| Formula | Symmetry | Method | Result |
|---|---|---|---|
| HfCu2Au8 | C2/m, no. 12 | DFT (r2SCAN) | ⟨q_Bader⟩(Hf) 1.97 e; ⟨q_Bader⟩(Cu) 0.38 e; ⟨q_Bader⟩(Au) -0.34 e |
| Cs2TeO2F4 | C2/m, no. 12 | DFT (r2SCAN) | ⟨q_Bader⟩(Cs) 0.93 e; ⟨q_Bader⟩(Te) 3.50 e; ⟨q_Bader⟩(O) -1.17 e; ⟨q_Bader⟩(F) -0.75 e |
| Cs2HgCdCl6 | Fm-3m, no. 225 | r2SCAN+rVV10 | ⟨q_Bader⟩(Cs) 0.88 e; ⟨q_Bader⟩(Hg) 0.98 e; ⟨q_Bader⟩(Cd) 1.23 e; ⟨q_Bader⟩(Cl) -0.66 e |
| Cu3Au-type Pt3Cd | - | DFT (r2SCAN) | ⟨q_Bader⟩(Pt) -0.26 e; ⟨q_Bader⟩(Cd) 0.78 e |